lanthanum silver gold oxide (La2AgAuO4) (P-1), +2% axial strain along [010] at fixed cross-section
functional: PBEsol+D3(BJ)
theoretical E_gap: 1.85 eV

Ti-Fe-Cu compound Ti2FeCu (P4/mmm)
functional: r2SCAN-L
atomic volume: 13.6 Å³/atom

CsMg4SbP2 (P4/mmm)
functional: MACE-MPA-0+D3(BJ) (machine-learned potential)
min. optical phonon freq. at Γ (imag. as negative): 43.54 cm-1

lead aluminum niobium oxide (Pb2AlNbO6) (Fm-3m)
functional: DFT (PBEsol)
remark: without LO-TO splitting
highest optical phonon frequency at Γ: 806 cm-1

β1-Cu3Al (Fm-3m)
functional: DFT (LDA)
atomic volume: 11.6 Å³/atom

cesium silver gold selenide (CsAgAu2Se2) (P-1)
functional: hybrid DFT (HSE06)
theoretical E_gap: 2.58 eV

Mg-Y-Pd compound MgY2Pd3 (P4/mmm)
functional: DFT (PBEsol)
theoretical E_gap: 0.00 eV

iron nitride (Fe3N8) (R-3m), up-up-down magnetic order
functional: DFT (LDA)
maximum site-projected spin moment: 1.034 Bohr magnetons
energy relative to the FM-initialized state: 45.59 meV per Fe atom